Simulation summary

Within a learned potential, Reuss's bound at 300 K, on a structure that the potential relaxed and DFT didn't, Hg₃Tl₄ intermetallic (I-43d) is found to have a Reuss bulk modulus at 300 K by a learned potential of 26.5 GPa.

ytterbium indium germanide (Yb₂InGe₂) (P4/mbm) was studied in a learned potential, Reuss's bound at 300 K, on a structure that the potential relaxed and DFT didn't, where its Reuss bulk modulus at 300 K by a learned potential equals 46.4 GPa.

Within a learned potential, Reuss's bound at 300 K, on a structure that the potential relaxed and DFT didn't, NaLi₂In intermetallic (Fm-3m) is found to have a Reuss bulk modulus at 300 K by a learned potential of 23.1 GPa.

SrS3 (P-421m) was studied in PET-OMAD, Reuss's bound at 300 K (on a structure that the potential relaxed and DFT didn't), where its Reuss bulk modulus at 300 K by a learned potential equals 41 GPa.

CuAuSn (Pnma) was studied in a learned potential, Reuss's bound at 300 K, on a structure that the potential relaxed and DFT didn't, where its Reuss bulk modulus at 300 K by a learned potential equals 99.2 GPa.

sodium copper selenide (NaCuSe) (P4/nmm) was studied in a learned potential, Reuss's bound at 300 K, on a structure that the potential relaxed and DFT didn't, where its Reuss bulk modulus at 300 K by a learned potential equals 41.3 GPa.

lithium nickel oxide (LiNi₄O₅) (I4/m) was studied in PET-OMat, Reuss's bound at 300 K, on a structure that the potential relaxed and DFT didn't, where its Reuss bulk modulus at 300 K by a learned potential equals 139.4 GPa.

Within a learned potential, Reuss's bound at 300 K, on a structure that the potential relaxed and DFT didn't, monoclinic LiMnO₂ (C2/m) is found to have a Reuss bulk modulus at 300 K by a learned potential of 91.3 GPa.

strontium lanthanum technetium silicide (SrLaTc₄Si₄) (Cmmm) was studied in a learned potential, Reuss's bound at 300 K, on a structure that the potential relaxed and DFT didn't, where its Reuss bulk modulus at 300 K by a learned potential equals 117.4 GPa.

Within PET-OMAD, Reuss's bound at 300 K (on a structure that the potential relaxed and DFT didn't), HfZr2 (P6/mmm) is found to have a Reuss bulk modulus at 300 K by a learned potential of 87 GPa.

Within PET-OMAD, Reuss's bound at 300 K, on a structure that the potential relaxed and DFT didn't, CaAuHg (P-62m) is found to have a Reuss bulk modulus at 300 K by a learned potential of 42.7 GPa.

Within a learned potential, Reuss's bound at 300 K, on a structure that the potential relaxed and DFT didn't, La₄Pt₃ intermetallic (I-43d) is found to have a Reuss bulk modulus at 300 K by a learned potential of 67.2 GPa.